Computed values

SevenNet-l3i5+D3(BJ) (machine-learned potential) gives CsRbBi2F8 (C2) a lowest optical-branch frequency at the BZ center (negative for an imaginary mode) of 34.08 cm⁻¹.